Simulation summary

PdSn4 (space group Ccce), (001) surface, 9.8 Å film | DFT-LDA | surface energy: 0.95 J m⁻²
orthorhombic Sr2Pd4BiAsP2 (space group Amm2) | SCAN | density of states within about 0.4 eV of the Fermi energy: 0.380 states/eV per atom | mixing energy relative to SrPd2AsP and SrPd2BiP in the I4mm structure: -5.152 meV atom⁻¹
tetragonal bismuth oxyselenide (Bi2O2Se) (space group I4/mmm), neutral H interstitial defect, relative to the pure elements, supercell of 25 atoms | r2SCAN+D4 (remark: doubtful: it includes the strain energy of another functional's geometry) | energy of formation: 1.36 eV
MoSeTe (space group Cm) | DFT-LDA | harmonic average of the effective mass of holes over crystal directions: 1.545 m_e
orthorhombic Zn3STe2 (space group C222) | DFT (PBEsol) | cell volume per atom: 24.8 Å3/atom
corundum-type titanium(III) oxide(0001) slab, film thickness 7.0 Å | DFT (PBEsol) | density of states within about 0.2 eV of the Fermi energy: 1.246 states/eV per atom
tungsten (W), slab cut parallel to the (111) plane, t ≈ 7 Å, outermost W atoms replaced with Ta | PW91 (remark: doubtful) | density of states within about 0.2 eV of the Fermi energy: 0.571 states/eV per atom
fluorite-type cobalt disilicide, Bi substituting for Si, substituted fraction x = 1/16 | DFT (PBE) (remark: doubtful: it includes the strain energy of another functional's geometry) | substitutional energy: 3.55 eV